First-principles data

Ti2W3C2N3 (space group P3m1)
functional: GGA-PBEsol
remark: doubtful
largest on-site spin moment: 0.114 μ_B

Ag2Te3Mo3O16 (space group C2)
functional: DD-r2SCANH
theoretical largest energy gap near the Fermi level: 3.834 eV
theoretical HOMO-LUMO energy gap ΔE_HL: 3.834 eV
measured: band gap 2.85 eV

Li2Cu2TeO6 (space group C2/m)
functional: optB86b-vdW
remark: doubtful
theoretical largest energy gap near the Fermi level: 0.942 eV

Mn2AsSb (space group P-6m2), (11-20) surface, 5.6 Å film
functional: v2-sregTM
DOS within ~0.2 eV of E_F: 0.579 states/eV per atom
spin polarisation near the Fermi level: 6.83 %
largest on-site spin moment: 3.738 μ_B

In3AsSb2 (space group P1), neutral As vacancy, 36-atom cell
functional: GGA-PBEsol
maximum atomic displacement in the host lattice: 2.441 Å

NiCuAl2 (space group Fm-3m), (110) surface, 6.2 Å film
functional: GGA-PBEsol
DOS within ~0.2 eV of E_F: 0.401 states/eV per atom

Sr2MoAgO6 (space group C2/m)
functional: r²SCAN
cell volume per atom: 13.7 Å^3/atom

SrBi2O4 (space group C2/m), Na-on-Bi substitution (site 2 of 2), 1 in 8
functional: HSE
remark: doubtful: the moment doesn't fit the electron count, so bands are partly filled on this k-mesh
theoretical largest energy gap near the Fermi level: 1.756 eV
theoretical HOMO-LUMO energy gap ΔE_HL: 0.000 eV
cell spin magnetic moment: 1 μ_B
largest on-site spin moment: 0.715 μ_B

In4N3P (space group P3m1), Sn-on-In substitution (site 2 of 4), 1 in 16
functional: HSE
DOS within ~0.4 eV of E_F: 0.055 states/eV per atom

CoAgCu5 (space group P1), Pd substituting for Cu (next to 1 Ag, 1 Co and 10 Cu), 1 in 20
functional: r²SCAN
DOS within ~0.4 eV of E_F: 0.356 states/eV per atom
cell spin magnetic moment: 0.037 μ_B
largest on-site spin moment: 1.984 μ_B

BiSbWO6 (space group Cm)
functional: r²SCAN
remark: doubtful
m_e*: 1.19 m_0

PtPdSi2 (space group Pmc21), (010) surface, 6.0 Å film
functional: r²SCAN
E_surf: 2.03 J m⁻²

Zn2GeTe4 (space group C2)
functional: GGA-PBEsol
cell volume per atom: 28.8 Å^3/atom

Ti3AgTe6 (11-20) (space group R-3), 9.8 Å film
functional: GGA-PBEsol
E_vac − E_F: 5.00 eV

Ta2V3W (space group R-3m), neutral vanadium vacancy, 24-atom cell
functional: LDA+U
DOS within ~0.4 eV of E_F: 0.853 states/eV per atom

CuInSn2 (space group P4/mmm), (110) surface, 9.1 Å film
functional: r²SCAN
E_surf: 0.33 J m⁻²